Task: estimate the PET-MAD-S 1.6+D3(BJ) (machine-learned potential) result for SnPt2S2Se4 in #5.
Answer: polycrystalline shear modulus in the Voigt-Reuss-Hill approximation 22.44 GPa, isotropic Young's modulus in the Voigt–Reuss–Hill (VRH) scheme 57.02 GPa and Poisson's ratio νH in the Hill approximation 0.270